Computed values

formula & space group & system & theory & remark & substitution energy [eV] \\
\hline
In2SrP2 & P6_3/mmc & La_Sr center, sublattice concentration 1/6 & PBE+D3(BJ) & doubtful: it includes the strain energy of another functional's geometry & 0.54 \\
TiS2 & - & vanadium substitutional on titanium in a sheet, sublattice concentration 1/12 & MACE-MPA-0 (machine-learned potential) & - & 1.40 \\
LiH2OBr & Cmcm & I_Br center, sublattice concentration 1/8 & SevenNet-l3i5 (machine-learned potential) & - & 0.69 \\
In4Li5 & P-3m1 & Cd_In center (next to 3 In and 11 Li), sublattice concentration 1/16 & vdW-DF & doubtful: it includes the strain energy of another functional's geometry & -0.09 \\
Ge3Si13 & P1 & Al_Si center (site 4 of 13), sublattice concentration 1/26 & GGA-PBEsol & - & 0.78 \\
In2Ba3O5F2 & I4/mmm & Ti_In center, sublattice concentration 1/4 & PET-OMat-S (machine-learned potential) & - & -4.04 \\
BiNbLi2O6 & R-3 & Ti_Nb center, sublattice concentration 1/4 & GGA-PBE & - & 1.82 \\
Ta2AlScO8 & Imm2 & N_O center (site 1 of 4), sublattice concentration 1/24 & RPBE & doubtful: it includes the strain energy of another functional's geometry & 4.88 \\